amorphous Si3N4 with 4.3×10¹⁴ cm⁻² NH2 and 4.3×10¹⁴ cm⁻² NH, bis(ethylcyclopentadienyl)ruthenium adsorbed on a full inhibitor layer of pivalic acid (bound by tBuCOOH + NH2* → C5H9O2* + NH3; 3.4 per nm²), less one molecule per cell,, lateral cell area 1.16 nm², under 10 Pa of gas; transition-state theory on HSE06-D3(BJ)//r²SCAN+rVV10 (remark: not checked against measurements; one patch of a glass that a learned potential made; the slab has a lower form; with estimated vibrations); log10 of the equilibrium fractional coverage by the intact molecule, ignoring reactions (250 °C) -7.0
bare W(110), MoOF4 adsorbed on a full inhibitor layer of acetic acid (bound by AcOH → C2H3O2* + ½ H2; 7.4 per nm²), less one molecule per cell,, 1.48 nm² cell, gas at 10 Pa; transition-state theory on r²SCAN+rVV10 (remark: not checked against measurements; the inhibitors move aside, over an unknown barrier; with estimated vibrations); log10 of the equilibrium fractional coverage by the intact molecule, ignoring reactions (400 °C) 0.0
amorphous SiO2 with 4.1 OH/nm², Mo(CO)6 adsorbed on a full inhibitor layer of butyltrihydroxysilane (bound by Si(nBu)(OH)3 + H* → SiC4H11O2* + H2O; 2.8 per nm²), lateral cell area 1.45 nm², under 10 Pa of gas; transition-state theory on optB88-vdW//r²SCAN+rVV10 (remark: not checked against measurements; one patch of a glass that a learned potential made; the slab has a lower form; with estimated vibrations); log10 of the equilibrium fractional coverage by the intact molecule, ignoring reactions (250 °C) -4.5
Ru(0001) (clean surface), RuO4 adsorbed on a full inhibitor layer of hexafluoroacetylacetone (enol) (bound by Hhfac → C5HO2F6* + ½ H2; 2.5 per nm²), lateral cell area 1.57 nm², under 10 Pa of gas; transition-state theory on r²SCAN+rVV10 (remark: not checked against measurements; it binds more strongly between the inhibitors; with estimated vibrations); log10 of the equilibrium fractional coverage by the intact molecule, ignoring reactions (250 °C) -8.4